## HfAgPtPd (space group Pmmm)
r2SCAN results
volume per atom: 16.8 Å³ per atom

## chromium molybdenum ruthenium silicide (CrMo2Ru6Si3) (space group #71)
PBEsol results
ΔHf: -0.23 eV atom⁻¹

## VMoN (space group P4/nmm)
PBEsol results
lowest zone-centre optic mode frequency (negative when imaginary): 152.6 1/cm

## BaPbHf2O6 (space group Imm2)
PBEsol results
volume per atom: 14.3 Å³ per atom

## barium bismuth oxide (BaBi2O4) (space group #63)
PBEsol results
bulk elastic modulus: 108 GPa

## potassium rhodium fluoride (KRhF6) (space group #148)
r²SCAN+D3(BJ)-ATM results
volume per atom: 15.7 Å³ per atom

## potassium indium iodide (KIn4I5) (space group #87)
PBEsol results
Debye temperature from elastic constants: 116.1 K

## SrAl intermetallic (space group #63)
PBEsol results
unit-cell parameter a: 4.782 Å
lattice parameter b: 12.05 Å
lattice constant c: 4.524 Å
D_calc: 2.920 g/cm3
mean NN distance: 3.033 Å
lab value: SrAl (phase not stated): density 2.782 g/cm³ (X-ray density)

## HfPt2Au intermetallic (space group #123)
optB88-vdW results
ΔHf: -0.71 eV atom⁻¹

## CaYPd4In2 intermetallic (space group #187)
LDA (VWN) results
theoretical E_gap: 0.00 eV

## TiAu5 intermetallic (space group #65), 15 GPa
HSEsol results
volume per atom: 15.6 Å³ per atom

## rutile SnO2 (space group #136), 5 GPa
GLLB-SC results
theoretical E_gap: 3.35 eV
lab value: SnO2 (tetragonal, P42/mnm) at ambient pressure: band gap 3.6 eV

## MgZnSe2 (space group R3m)
PET-OMat-S (machine-learned potential) results
volume per atom: 25.3 Å³ per atom

## nickel chromium fluoride (NiCrF6) (space group #148)
r2SCAN results
remark: not the ground state
density of states within about 0.2 eV of the Fermi energy: 0.618 states/eV per atom
spin polarization around the Fermi energy: 96.90 %
largest local magnetic moment (spin contribution): 1.958 Bohr magnetons

## KHCl2 (space group #15)
r²SCAN+D3(BJ)-ATM results
mean electronic dielectric constant ε∞: 2.274
polarization-averaged long-wavelength refractive index: 1.508

## Ta2SiP (space group #99)
PBEsol results
ΔHf: -0.55 eV atom⁻¹

## yttrium zirconium oxide (YZr4O9) (space group #1)
HSE06 results
density of states within about 0.4 eV of the Fermi energy: 0.183 states/eV per atom

## lithium gallium telluride (LiGaTe2) (space group #140)
BEEF-vdW results
density of states within about 0.2 eV of the Fermi energy: 0.071 states/eV per atom

## B19 MoPt, -0.5% [001] uniaxial strain
PBEsol results
density of states within about 0.2 eV of the Fermi energy: 0.744 states/eV per atom
mean Fermi speed: 3.699 10⁵ m/s
energy difference ΔE with respect to the unstrained lattice: 0.552 meV per atom
uniaxial stress (tension positive): -2.206 GPa

## LaRu intermetallic (space group #221)
OFR2 results
density of states within about 0.2 eV of the Fermi energy: 0.723 states/eV per atom
polarization-averaged intraband plasma energy: 6.139 eV
directionally averaged resistivity–mean free path product: 8.828 10⁻¹⁶ Ω m²

## ordered Cs0.5Rb1.5Te0.25Se0.75 (space group #42)
HSE06 results
average nearest-neighbor distance around Se (CN = 8): 3.563 Å

## Cs2K2OAt2 (space group #139)
HSE06 results
theoretical E_gap: 2.26 eV

## GeC (space group #166)
OFR2 results
volume per atom: 12.3 Å³ per atom

## lanthanum niobium sulfide (LaNbS4) (space group #15)
mTASK results
remark: doubtful
directionally averaged hole effective mass (harmonic mean): 0.675 m_e